First-principles data

Formula, System, Functional, Remark, Result
CH2C adsorbed on Ir(111) precovered with 3.9 I per nm², 1.03 nm² cell, rev-vdW-DF2, this method missed its lab check on clean surfaces, "formation energy referenced to gas-phase CH4 and H2 1.76 eV; E_ads − E_ads(clean surface), positive if weaker 0.41 eV"
CH3NH adsorbed on Mo(110), -, r2SCAN+rVV10//rev-vdW-DF2, the same calculation in rev-vdW-DF2 missed its lab check, "formation energy referenced to gas-phase CH4, NH3 and H2 -0.31 eV"